DFT-PBEsol run on YSc4N5 (I4/m) finished: G_VRH = 152.1 GPa, Hill-averaged Young's modulus = 364.1 GPa, elastic constant C11 = 404.9 GPa, elastic constant C12 = 99.56 GPa, elastic constant C13 = 99.15 GPa, elastic constant C33 = 395.6 GPa
DFT-r2SCAN run on rhombohedral CaYSe2 (R-3m) finished: incompressibility = 67 GPa
EAM (force field) run on bcc Fe (Im-3m) finished: incompressibility = 166 GPa [expt.: bulk modulus = 160 GPa (approximate)]
DFT-HSE06 run on cubic Ni3In (Pm-3m), sheared by +3% between the [001] and [110] axes finished: magnetization M = 0.35 μ_B/atom
vdW-DF2 run on hexagonal HgTe (P6422) finished: enthalpy of formation = 0.10 eV atom⁻¹ [expt.: HgTe (F-43m): formation enthalpy = -7.6 kcal/mol (298 K)]
DFT-HSE06 run on tetragonal PdNiIn4 (P4/mmm) finished: density of electronic states g(E) within roughly 0.2 eV on either side of the Fermi level = 0.310 states/eV per atom
DFT (LDA) run on tetragonal Sr2NaAuO4 (P4/mmm) finished: hole eff. mass (directional harmonic avg.) = 1.214 m0
DFT-PBEsol run on cubic Y3PbC (Pm-3m) finished: cell volume per atom = 22.9 Å³/atom
DFT-PBEsol run on rhombohedral ordered In0.2Sc0.8N (R-3m) finished: theoretical minimum direct energy gap = 1.326 eV
LAK run on trigonal Sn2Ta2SSe7 (P3m1) finished: density of electronic states g(E) within roughly 0.4 eV on either side of the Fermi level = 0.323 states/eV per atom
PET-OMat-S (machine-learned potential) run on monoclinic NaIn2GaI4 (P2/m) finished: enthalpy of formation = -0.75 eV atom⁻¹
rev-vdW-DF2 run on MgHf4N5 (Immm), on the lattice of MgTi4N5 finished: density of electronic states g(E) within roughly 0.2 eV on either side of the Fermi level = 0.179 states/eV per atom
DFT (LDA) run on cubic CsCdCl3 finished: lowest q = 0 optical phonon frequency ν_opt (minus sign if imaginary) = 40.60 cm^-1
DFT-r2SCAN run on tetragonal Ba6MgLi (I4/mmm) finished: elastic constant C33 = 16.21 GPa, elastic constant C44 = 7.93 GPa, VRH Poisson's ratio = 0.220, longitudinal sound velocity vl (polycrystalline) = 2.405 km/s, transverse elastic wave velocity in the polycrystal = 1.442 km/s, elastic-constant Debye temperature TD = 124.9 K
PET-MAD-S 1.6 (machine-learned potential) run on tetragonal Pt5CuP (P4/mmm), biaxially strained by +1.5% in the (001) plane finished: strain energy Es = 6.606 meV atom⁻¹, average in-plane normal stress (+ tensile, − compressive) = 4.633 GPa
CHGNet 0.3.0 (machine-learned potential) run on tetragonal MgVF6 (I4/mmm) finished: cell volume per atom = 14.5 Å³/atom